[rev-vdW-DF2] Al-terminated γ-TiAl(110) slab with an adsorbed silicon atom: nearest surface Al distance from adsorbate Si = 2.49 Å, nearest surface Ti distance from adsorbate Si = 2.56 Å